According to r2SCAN, Al3B2P5 (space group R3m) has an energy of formation of -0.35 eV per atom.
At the r2SCAN level, Pt5AlSn (space group P4/mmm) shows a density of 15.91 g/cm³, a mean distance to the nearest neighbour of 2.728 Å, a lattice constant a of 3.930 Å, a lattice constant c of 7.574 Å and a mean distance from the Sn site to its 8 nearest neighbours of 2.726 Å.